1. RbCuGa2Br8 (P-3): r2SCAN+rVV10 electron effective mass 0.38 m_e